Calculated properties

compound	symmetry	case	functional	remark	result
BaNi2GeSi(100) surface	Amm2, #38	no spin	r2SCAN+rVV10	-	surface energy σ 0.98 J m⁻²
YAlO3	Imma	(121) surface	r2SCAN	-	surface energy σ 1.50 J m⁻²
Si: silicon with 1 As added and 3 Si removed, in charge state −1, structure a2cf72	-	-	PBEsol	-	energy relative to the initial configuration -0.80 eV
3C-SiC:ClV⁺ with side Sn, back Sn and strain (%) = (−2, −2, −2)	-	-	PBE (216 sites)	-	axial zero-field splitting (ZFS) constant D 1192 MHz; rhombic ZFS parameter 82.4 MHz; a_iso(¹³C) at C1 124 MHz; ¹³C hyperfine dipole–dipole term b at the C1 position 16.1 MHz
GaN: GaN with 1 Mg and 1 Zn added, and 2 Ga and 1 N removed, structure ab81bb	-	-	PBEsol	-	energy relative to the initial configuration -0.61 eV
CaNiN (calcium nickel nitride)	P42/mmc, #131	-	r2SCAN	-	ρ 4.28 g/cm³; energy of cohesion 4.60 eV per atom
AlTaN2 (aluminum tantalum nitride)	P63/mmc, #194	(10-11) surface plane	r2SCAN	may be polar	surface energy σ 2.72 J m⁻²
Ba2Pb2Ti3O10	C2	-	HSE06	-	calculated VBM–CBM gap 3.37 eV
Be4GaAsTe4	Imm2, #44	-	r2SCAN+rVV10	-	mean atomic volume 22.4 Å^3/atom
NaHf4P5 (sodium hafnium phosphide)	C2/m, #12	(001) surface plane	r2SCAN	-	work function Φ 2.90 eV
TlBi2CuSe4 (thallium bismuth copper selenide)	R3m, #160	-	r2SCAN+rVV10	-	mean atomic volume 26.9 Å^3/atom
intermetallic YPt2	P63/mmc, #194	-	r2SCAN	-	magnetic moment per atom 0.00 μ_B/atom